Computed values

low-density amorphous structure of InGaZnO4 at 5.53 grams per cubic centimetre, In atom (bonded to 5 O at 2.00 to 2.61 Å), quenched, defect-free, sample ID 3 | r2SCAN (remark: such values missed their lab check, which had only other elements; a learned potential made the glass; the sign means little, as η is near 1) | ¹¹⁵In NMR quadrupolar coupling parameter C_Q 374 MHz | EFG asymmetry parameter η 0.96